DFT results

Within r2SCAN, hexagonal HfNb4C3 (#194) is found to have a density of states N(E) averaged over approximately E_F ± 0.4 eV of 0.536 states/eV per atom.